Simulation summary

* a-InGaZnO<sub>4</sub> (cooling rate 270 K/ps), In atom (neighbours O at 2.08, 2.09, 2.12, 2.20 and 2.33 Å; nearest metal Zn at 2.94 Å; 7.58 Å from the defect) at an O vacancy holding one H (charge 0; as H on metal; the missing O was bonded to 2 In and 2 Zn; nearest metals Zn at 1.7 Å, Zn at 1.8 Å, Ga at 2.7 Å, In at 2.7 Å and Ga at 3.3 Å): r2SCAN (remark: a learned potential made the glass; it may ionize in a larger cell; this form is never the stable one in HSE06) N<sub>s</sub>↑ − N<sub>s</sub>↓ in the atom's PAW sphere 0.003 electrons, p component of the local spin magnetization in the PAW sphere 0.001 electrons, atomic d spin population ρ<sub>d</sub> within the PAW radius 0.000 electrons